| Compound | Symmetry | Case | Method | Result |
|---|---|---|---|---|
| Ti6C | Cmmm, No. 65 | using the Ti6O cell parameters | WC | density of electronic states g(E) within roughly 0.2 eV on either side of the Fermi level 0.819 states/eV per atom |
| Al3PAs2 | P6_3mc, No. 186 | - | PET-MAD-S 1.6 (machine-learned potential) | lowest zone-centre optic mode frequency (negative when imaginary) 47.44 cm^-1; directionally averaged lattice thermal conductivity κ_L at 300 K 58.03 W m⁻¹ K⁻¹; lattice contribution to the thermal conductivity normal to the c axis at 300 K 66.31 W m⁻¹ K⁻¹; lattice thermal conductivity in the c direction at 300 K 41.49 W m⁻¹ K⁻¹; average lattice thermal conductivity of the isotopically pure crystal at 300 K 58.03 W m⁻¹ K⁻¹ |